We ran rev-vdW-DF2 on the reaction Mo(OH)F4* → MoF4* + OH* on Mo(110) and found that its TS Mo···O distance (bond cleavage) is 2.66 Å, its rigid-slab imaginary frequency at the first-order saddle point, given as a positive number is 124 cm-1, its net QTAIM charge on the adsorbate in the transition state is -1.68 e and its zero-point energy contribution to the forward activation barrier is -0.04 eV.